According to revTPSS, orthorhombic LiAgAu2 (F222) (remark: doubtful: it includes the strain energy of another functional's geometry) has an energy of mixing from LiAg3 and LiAu3 in the I4/mmm structure of -28.34 meV/atom.